DFT results

Calculations on MgCu2SiS4 [I-42m] with r2SCAN (remark: without LO-TO splitting) yield a top zone-centre optical mode of 503 cm^-1.